Calculated properties

NbZr2Hf2S10 (space group P3m1), neutral hafnium vacancy (V_Hf) (site 1 of 2), supercell size: 45 atoms, reference: pure elements by OFR2 (remark: doubtful: it includes the strain energy of another functional's geometry) => formation energy 7.42 eV
Ga6PAs2Sb3 (space group P3m1) by HISS => computed widest gap near the Fermi level 0.296 eV, computed gap between filled and empty levels 0.296 eV
GaZnAu4Sc2 (space group R-3m) by r2SCAN+SOC => density of states within about 0.2 eV of the Fermi level 0.421 states/eV per atom
Rb3NbSe2Te2 (space group Fmm2) by MS1 => volume 42.1 Å³/atom
TiHf2N3 (space group P21/m), (100)-oriented surface, d_slab = 5.4 Å by DFT (PBEsol) => work function 4.02 eV
Zr2Pt2GaAl (space group P-6m2), neutral Ga-on-Zr antisite, 36-atom cell by r2SCAN+SOC (remark: doubtful: the cells may differ in a second way, such as a distortion that only some of them made, so their differences needn't come from the stated change) => density of states within about 0.4 eV of the Fermi level 0.563 states/eV per atom
AlAg2BS4 (space group I-4) by HSE06 hybrid DFT => computed widest gap near the Fermi level 3.211 eV, computed gap between filled and empty levels 3.211 eV
KAgRuF6 (space group P312) by r2SCAN+rVV10 (remark: doubtful: the cell's symmetry or starting geometry may have kept it from a lower structure) => largest spin moment on one atom 1.340 μB